DFT results

ErGeSe₃ (R-3, #148) | HSE06+D3 (remark: 4f levels left out) | theoretical energy band gap 1.91 eV
half-Heusler TiNiSn | DFT (r2SCAN) | theoretical energy band gap 0.54 eV
Zr₄Ge₃Si (Pmm2, #25) | hybrid DFT (HSE06) | theoretical energy band gap 0.00 eV
La₂CuInS₅ (Cmc2₁, #36) | hybrid DFT (HSE06) | theoretical energy band gap 1.08 eV
Ta₄WMo₂As₂ (I4/mmm, #139) | r²SCAN+rVV10 | theoretical energy band gap 0.00 eV
AlHf₇Ge₁₅O₄₄(AsO₄) (P1, #1) | DFT (r2SCAN) | theoretical energy band gap 4.07 eV
Rh4Be3 (I4/mmm) | DFT (LDA) | theoretical energy band gap 0.00 eV
Al7Sb2Te8 (P1) | hybrid DFT (HSE06) | theoretical energy band gap 1.91 eV